Within r²SCAN, monoclinic Nb₃STe (space group P2₁/m) is found to have a colour CIELAB (L*) of 76, a colour CIELAB (a*) of 1, a colour CIELAB (b*) of -2 and a colour CIELAB (C*) of 2.
Within r²SCAN, monoclinic S₄Sc₃ (space group C2/m) is found to have a colour CIELAB (L*) of 47, a colour CIELAB (a*) of -1, a colour CIELAB (b*) of -16 and a colour CIELAB (C*) of 16.
Within r²SCAN, monoclinic Ag₄SeTe₂ (space group C2/m) is found to have a colour CIELAB (L*) of 70, a colour CIELAB (a*) of -1, a colour CIELAB (b*) of 5 and a colour CIELAB (C*) of 5.
Within r²SCAN, monoclinic Ag₃Cu₂Zn₄ (space group C2/m) is found to have a colour CIELAB (L*) of 88, a colour CIELAB (a*) of 6, a colour CIELAB (b*) of 18 and a colour CIELAB (C*) of 19.